DFT results

amorphous InGaZnO<sub>4</sub>, H atom (neighbours Ga at 1.64 Å (which has 3 O), Zn at 1.86 Å (2 O); nearest O at 2.53 and 2.73 Å) at an O vacancy holding one H (charge -1; as H on metal; the missing O was bonded to 1 In, 2 Ga and 1 Zn; nearest metals Zn at 1.8 Å, Ga at 2.2 Å, Ga at 2.4 Å, In at 2.5 Å and Ga at 2.9 Å) by HSE06 on r²SCAN geometries (remark: such values missed their lab check, which had only other elements; a learned potential made the glass; it may ionize in a larger cell; metals trap two of the electrons, and in HSE06 such forms are almost never as stable as charge +1; includes a lasting rearrangement of the glass) => quadrupolar coupling C_Q(²H) 0.053 MHz, quadrupolar asymmetry parameter η<sub>Q</sub> 0.36
amorphous multicomponent oxide with In, Ga and Zn cations in a mole ratio of 5:1:3, H atom (neighbours In at 1.96 Å (which has 5 O), In at 1.99 Å (5 O); nearest O at 2.81 and 2.82 Å) at an O vacancy holding two H (charge +2; as one H on metal and a hydroxyl; the missing O was bonded to 2 In and 1 Zn; nearest metals In at 2.0 Å, In at 2.1 Å, Zn at 2.3 Å, In at 3.2 Å and Zn at 3.3 Å) by r2SCAN (remark: such values missed their lab check, which had only other elements; a learned potential made the glass) => quadrupolar coupling C_Q(²H) 0.046 MHz, quadrupolar asymmetry parameter η<sub>Q</sub> 0.26
amorphous Ga2O3, H atom (neighbours Ga at 1.52 Å (which has 4 O); nearest O at 2.39 and 2.53 Å) at an O vacancy holding one H (charge -1; as H on metal; the missing O was bonded to 3 Ga; nearest metals Ga at 1.1 Å, Ga at 1.6 Å, Ga at 2.5 Å, Ga at 3.1 Å and Ga at 3.4 Å) by HSE06 on r²SCAN geometries (remark: such values missed their lab check, which had only other elements; a learned potential made the glass; metals trap two of the electrons, and in HSE06 such forms are almost never as stable as charge +1) => quadrupolar coupling C_Q(²H) 0.084 MHz, quadrupolar asymmetry parameter η<sub>Q</sub> 0.04
amorphous multicomponent oxide with In, Ga and Zn cations in a mole ratio of 2:1:1, H atom (of a hydroxyl; nearest O at 0.985 and 1.73 Å; its O has Zn at 1.98 Å (which has 5 O), In at 2.06 Å (5 O)) at interstitial H (charge +1; as a hydroxyl; nearest metals Zn at 2.5 Å, In at 2.5 Å, In at 2.6 Å, Ga at 2.7 Å and In at 3.1 Å) by r2SCAN (remark: such values missed their lab check, which had only other elements; a learned potential made the glass) => quadrupolar coupling C_Q(²H) 0.225 MHz, quadrupolar asymmetry parameter η<sub>Q</sub> 0.10
a-InZnO (In:Zn = 1:2), H atom (neighbours Zn at 1.65 Å (which has 3 O), In at 1.86 Å (4 O); nearest O at 2.59 and 2.60 Å) at interstitial H (charge -1; as H on metal; nearest metals Zn at 1.6 Å, In at 1.9 Å, Zn at 2.7 Å, Zn at 2.8 Å and Zn at 2.8 Å) by LAK on r²SCAN geometries (remark: such values missed their lab check, which had only other elements; a learned potential made the glass; the structure isn't a minimum in HSE06; usually not the lowest form at this charge) => quadrupolar coupling C_Q(²H) 0.055 MHz, quadrupolar asymmetry parameter η<sub>Q</sub> 0.65
amorphous multicomponent oxide with In, Ga and Zn cations in a mole ratio of 3:1:2, H atom (of a hydroxyl; nearest O at 0.967 and 2.27 Å; its O has Zn at 1.99 Å (which has 5 O), In at 2.21 Å (6 O), In at 2.45 Å (6 O)) at interstitial H (charge +1; as a hydroxyl; nearest metals Zn at 2.5 Å, Ga at 2.5 Å, In at 2.6 Å, In at 2.8 Å and In at 2.9 Å) by r2SCAN (remark: such values missed their lab check, which had only other elements; a learned potential made the glass) => quadrupolar coupling C_Q(²H) 0.293 MHz, quadrupolar asymmetry parameter η<sub>Q</sub> 0.03
amorphous In-Zn oxide (In:Zn = 1:5), H atom (neighbours Zn at 1.69 Å (which has 3 O), Zn at 1.86 Å (4 O), Zn at 2.01 Å (2 O); nearest O at 2.72 and 2.90 Å) at an O vacancy holding one H (charge -1; as H on metal; the missing O was bonded to 4 Zn; nearest metals Zn at 1.8 Å, Zn at 1.9 Å, Zn at 2.1 Å, Zn at 2.7 Å and Zn at 3.1 Å) by HSE06 on r²SCAN geometries (remark: such values missed their lab check, which had only other elements; a learned potential made the glass; it may ionize in a larger cell; metals trap two of the electrons, and in HSE06 such forms are almost never as stable as charge +1; the sign means little, as η is near 1) => quadrupolar coupling C_Q(²H) -0.038 MHz, quadrupolar asymmetry parameter η<sub>Q</sub> 0.89
amorphous multicomponent oxide with In, Ga and Zn cations in a mole ratio of 1:1:4, H atom (neighbours Ga at 1.58 Å (which has 4 O), Zn at 1.75 Å (3 O); nearest O at 2.60 and 2.77 Å) at an O vacancy holding one H (charge +1; as H on metal; the missing O was bonded to 1 Ga and 3 Zn; nearest metals Ga at 1.7 Å, Zn at 1.9 Å, Zn at 2.5 Å, Zn at 2.6 Å and Zn at 3.2 Å) by r2SCAN (remark: such values missed their lab check, which had only other elements; a learned potential made the glass; includes a lasting rearrangement of the glass) => quadrupolar coupling C_Q(²H) 0.096 MHz, quadrupolar asymmetry parameter η<sub>Q</sub> 0.15
a-InZnO (In:Zn = 1:1), H atom (of a hydroxyl; nearest O at 1.007 and 1.60 Å; its O has In at 2.20 Å (which has 4 O), In at 2.24 Å (6 O), In at 2.27 Å (5 O)) at interstitial H (charge -1; as a hydroxyl; nearest metals Zn at 2.3 Å, In at 2.5 Å, In at 2.6 Å, In at 2.8 Å and In at 2.8 Å) by LAK on r²SCAN geometries (remark: such values missed their lab check, which had only other elements; a learned potential made the glass; metals trap two of the electrons, and in HSE06 such forms are almost never as stable as charge +1; includes a lasting rearrangement of the glass) => quadrupolar coupling C_Q(²H) 0.171 MHz, quadrupolar asymmetry parameter η<sub>Q</sub> 0.08
amorphous multicomponent oxide with In, Ga and Zn cations in a mole ratio of 3:1:1, H atom (of a hydroxyl; nearest O at 0.975 and 2.06 Å; its O has Zn at 2.12 Å (which has 4 O), In at 2.22 Å (6 O), In at 2.23 Å (5 O)) at interstitial H (charge +1; as a hydroxyl; nearest metals In at 2.5 Å, Zn at 2.6 Å, In at 2.8 Å, In at 2.8 Å and Zn at 2.8 Å) by LAK on r²SCAN geometries (remark: such values missed their lab check, which had only other elements; a learned potential made the glass; includes a lasting rearrangement of the glass) => quadrupolar coupling C_Q(²H) 0.270 MHz, quadrupolar asymmetry parameter η<sub>Q</sub> 0.03
amorphous multicomponent oxide with In, Ga and Zn cations in a mole ratio of 10:1:1, H atom (neighbours In at 1.80 Å (which has 4 O), In at 2.12 Å (5 O); nearest O at 2.27 and 2.66 Å) at an O vacancy holding one H (charge -1; as H on metal; the missing O was bonded to 4 In; nearest metals In at 1.7 Å, In at 1.9 Å, In at 2.2 Å, In at 3.1 Å and In at 3.7 Å) by r2SCAN (remark: such values missed their lab check, which had only other elements; a learned potential made the glass; it may ionize in a larger cell; metals trap two of the electrons, and in HSE06 such forms are almost never as stable as charge +1) => quadrupolar coupling C_Q(²H) 0.064 MHz, quadrupolar asymmetry parameter η<sub>Q</sub> 0.10
amorphous multicomponent oxide with In, Ga and Zn cations in a mole ratio of 1:3:2, H atom (of a hydroxyl; nearest O at 0.969 and 2.81 Å; its O has Ga at 1.94 Å (which has 5 O), Zn at 2.00 Å (4 O)) at interstitial H (charge -1; as a hydroxyl; nearest metals Ga at 2.4 Å, Zn at 2.5 Å, In at 3.1 Å, Ga at 3.4 Å and Zn at 3.7 Å) by r2SCAN (remark: such values missed their lab check, which had only other elements; a learned potential made the glass; it may ionize in a larger cell; metals trap two of the electrons, and in HSE06 such forms are almost never as stable as charge +1) => quadrupolar coupling C_Q(²H) 0.294 MHz, quadrupolar asymmetry parameter η<sub>Q</sub> 0.08